DFT results

ωB97M-V/SMD//B3LYP-D4 gives the first transition state in the aqueous oxidation of the Si-As bond of SiH2(OH)-AsH2 (a cluster model of arsenic-doped silicon) by H2O2 with NH3 (3 further explicit waters, etchant at 1 mol/L, its parts already together, multistep oxidation; at this point: Si-O forms and H transfer) a Si-As WBO (bond to leaving group) of 0.93, an IAO charge on the central Si atom of 0.96 e, an IAO charge on the leaving As of -0.12 e and a Wiberg bond index of the forming Si–O bond of 0.18.